compound	symmetry	system	method	remark	surface formation energy [J/m²]	measured
(111) face-centered cubic cadmium surface	-	-	r²SCAN	-	0.4	Cd (phase not stated): mean surface energy 0.67 J/m² (573 K)
(010) PbInPtPd surface	Cmcm	-	r²SCAN	-	0.5	-
(100) SrBa2B2N4 surface	Fd-3m	-	r²SCAN	-	0.9	-
NaSrInO3	C2/m	(10-1) surface	r²SCAN	-	0.7	-
Sr2BeMnO5	Imma	(141) surface	r²SCAN	-	1.0	-
(001) NbTa3La2Cs2O14 surface	Cmm2	-	r²SCAN	-	0.3	-
ReAlGe	P4/nmm	(001) surface	r²SCAN	-	1.6	-
(010) Hg6PtLa surface	Cmmm	-	r²SCAN	-	0.3	-
Na6Cu7O14	C2/m	(10-1) surface	r²SCAN	-	0.3	-
(112) AlGaHfGe surface	I-4m2	-	r²SCAN	-	0.8	-
W2Tc3	P42/mnm	(110) surface	r²SCAN	-	3.1	-
(10-10) Sr3InGa3O14As2 surface	P321	-	PBEsol	-	0.5	-
(11-20) Pt2Sr3 surface	R-3	-	r²SCAN	-	0.6	-
(210) Pt3OsSi2 surface	P-4m2	-	r²SCAN	-	2.1	-
(131) TiHf2O6 surface	P21/c	-	r²SCAN	-	1.3	-
(10-1) Sr10As2Se7 surface	P21/c	-	r²SCAN	-	0.5	-
(210) W2Al2Cu3O12 surface	Pn-3	-	r²SCAN+U	may be polar	1.6	-
Ba2Ta2O7	Fd-3m	(331) surface	r²SCAN	may be polar	1.0	-
(112) HfAlYCaO6 surface	P-1	-	r²SCAN	-	1.5	-
(10-10) ZnV2TaC2 surface	P63/mmc	-	r²SCAN	-	2.0	-
(110) HfSe surface	I41md	-	r²SCAN+rVV10	-	1.7	-
(001) GaLiSiO4 surface	Imma	-	r²SCAN	-	1.2	-
(001) RuNiTc2 surface	Cmcm	nonmagnetic calculation	r²SCAN	-	2.7	-
(2-1-13) RhAlLa2O6 surface	R-3	-	r²SCAN	-	1.7	-